Formula & Space group & Case & Theory & Remark & Result \\
\hline
ZrV2O7 & Pa-3 & neutral O vacancy & r2SCAN & - & change of the net moment by a vacancy 2 μB \\
(0001)-oriented In2CrTe4 surface & P-3m1, #164 & - & r2SCAN+rVV10 & - & work function 3.93 eV \\
SbPO4 & P21/m & - & DD-r2SCANH with spin-orbit coupling & - & calculated band gap 6.71 eV \\
(10-11)-oriented AlZr3N2 surface & P63/mmc, #194 & - & r2SCAN & - & surface energy 1.83 J/m2 \\
Zr3Ni3Sb4 & I-43d, #220 & - & r2SCANh & - & formation energy -0.78 eV/atom \\
Fe3Co2Al3 & R3m, #160 & - & r2SCAN & - & density 6.60 g/cm³; energy above competing phases 112 meV/atom; cohesive energy 4.53 eV/atom; states at Fermi level 0.30 per eV per atom \\
half-Heusler LiMgSb & F-43m & - & r2SCAN & - & bulk modulus 40 GPa \\
LiMg2IO6 & R3, #146 & - & r2SCAN & - & volume 10.7 Å³/atom \\
Li2NiMnTi2O8 & C2/m & - & r2SCAN+U & the crystal is unstable & energy to give off O2 2.01 eV per molecule \\
Na2Ni(CN)4·3H2O & P-1, #2 & - & r2SCAN & - & net magnetic moment 0.00 μB/atom \\
Ba7AlTa16O48 & P1, #1 & - & PBEsol & - & shear modulus 33 GPa; Young's modulus 87 GPa \\
Ca2NF & R-3m, #166 & - & r2SCAN & - & density 3.07 g/cm³; energy above competing phases -70 meV/atom; cohesive energy 4.72 eV/atom \\